First-principles data

compound & symmetry & case & theory & remark & surface energy σ [J m⁻²] \\
\hline
MnPd2 & Pnma & (010) surface & DFT (r2SCAN) & - & 1.7 \\
NaSn2I5 & Cmcm & (001) surface & DFT (r2SCAN) & - & 0.1 \\
NaNbS6 & Cmcm & (021) surface & DFT (r2SCAN) & perhaps lowered by a distortion & 0.0 \\
HfTi2Sn3B2O9N2 & P312 & (2-1-12) surface & DFT (r2SCAN) & perhaps lowered by a distortion & 0.8 \\
SrSn$_5$As$_4$ & P2/m & (001) surface & DFT (r2SCAN) & - & 0.2 \\
Mg2Ti3O8 & P63mc & (10-12) surface & DFT (r2SCAN) & - & 1.2 \\
Fe$_4$Pt$_3$Au & P4/mmm & (110) surface & DFT (r2SCAN) & - & 2.1 \\
Sn$_7$Te$_8$ & P4/mmm & (101) surface & r²SCAN+rVV10 & - & 0.4 \\
Cu$_4$GeSiS$_6$ & Pc & (100) surface & DFT (r2SCAN) & may be polar & 0.5 \\
SnSi$_9$ & Cc & (110) surface & DFT (r2SCAN) & - & 1.3 \\
Hf$_6$AgHg & Pm-3 & (111) surface & r²SCAN+rVV10 & - & 2.1 \\
BaLaAlO$_4$ & P2$_1$2$_1$2$_1$ & (110) surface & DFT (r2SCAN) & - & 1.2 \\
La$_3$GaN & Cmcm & (131) surface & DFT (r2SCAN) & - & 0.8 \\
Ni$_7$Pt$_4$Zn$_2$In$_3$N$_2$ & P4/mmm & (100) surface, no spin & DFT (r2SCAN) & - & 1.5 \\
Ba3Sc2W2O12 & Pn-3m & (110) surface & DFT (r2SCAN) & - & 1.3 \\
ScTiCo2Si2 & Pmn21 & (021) surface & DFT (r2SCAN) & - & 2.1 \\